Within PBE0-D3(BJ)/SMD//B3LYP-D4, the cleavage of the Si–O bond by HF in water for the SiF$_{3}$-OSiF$_{3}$ cluster model of SiO$_{2}$ (1 M etchant, 3 more waters treated explicitly, associative channel) (remark: this method missed its lab check) is found to have a ΔG$_{RC}$ relative to isolated reactants (T = 25 °C) of 29.0 kJ mol⁻¹, a Gibbs energy change at 25 °C on going from the separated reactants to transition state 1 (Si-F formation accompanied by 2 H transfers) of 30.9 kJ mol⁻¹, a free-energy difference at 25 °C (first intermediate, an adduct, minus separated reactants) of -11.6 kJ mol⁻¹, a Gibbs energy of the Si–O bond-forming transition state (TS2) at 25 °C measured from the reactants at infinite separation of 4.9 kJ mol⁻¹, a G(INT2, adduct) − G(separated reactants) at 25 °C of 5.2 kJ mol⁻¹ and a G$_{rel}$ of the product complex (25 °C, reference: infinitely separated reactants) of 5.3 kJ mol⁻¹.
Within rev-vdW-DF2, the reaction CH2C(O)O* → CH2* + CO2* on Cu(111) (remark: not checked against measurements) is found to have a Δ$_{r}$E for separately adsorbed species of 0.57 eV.
$\mathrm{Cu_{Ta}}$ in Ta (tantalum metal) (Im-3m) was studied in PBEsol on r²SCAN geometries (remark: not checked against measurements), where its Cu defect formation energy (reference: elemental bulk Cu) equals 0.72 eV.
an intermediate of the gas-phase oxidative addition Co(CO)3 + SiH2Cl2 → CoH(SiHCl2)(CO)3 (doublet, with both the old and the new bonds, off the path) was studied in ωB97M-V//ωB97X-D3(BJ) (remark: not checked against measurements), where its relative enthalpy ΔH at 298 K (isolated reactants taken as zero) equals -40.1 kJ mol⁻¹.
Within r²SCAN ΔSCF, $\mathrm{Hf_{i}}$ in monoclinic hafnia (charge +4, atom: Hf with 7 O at 1.97 to 2.43 Å and 1 Hf at 2.67 Å, part of the defect) (remark: such values missed their lab check, which had only other elements; the frozen core may make Hf's shifts 10 to 20% too large) is found to have a ΔE$_{B}$(Hf 4f) relative to the perfect crystal of 0.65 eV, an initial-state contribution to the Hf 4f core-level shift relative to the perfect crystal of 0.81 eV and a final-state contribution to the Hf 4f core-level shift relative to the perfect crystal of -0.16 eV.
Sc$_{2}$Rh$_{5}$GaB$_{2}$ (P4/mbm) (r2SCAN-optimized geometry) was studied in r²SCAN+SOC, where its resistivity–mean free path product for transport along a, constant-λ approximation equals 42.8 ×10⁻¹⁶ Ω m², its c-axis ρ₀λ figure of merit in the constant-mean-free-path approximation equals 18.1 ×10⁻¹⁶ Ω m² and its ρ·λ (constant-MFP model, with ρ taken as 3/Tr σ) equals 29.4 ×10⁻¹⁶ Ω m².
Within r²SCAN-D4//ωB97X-D3(BJ), the gas-phase dissociative electron attachment e⁻ + AlEt2 → AlEt + C2H5⁻ (remark: not checked against measurements) is found to have a thermodynamic threshold (T = 0 K) of 2.19 eV.
Within HSE, free-standing single layer of 2H-MoSe$_{2}$ with one Mo atom removed (remark: such sites, shapes and spins missed their lab check) is found to have an overall spin moment when the charge is +1 of 3 Bohr magnetons, an overall spin moment when the charge is 0 of 4 Bohr magnetons and an overall spin moment when the charge is -1 of 5 Bohr magnetons.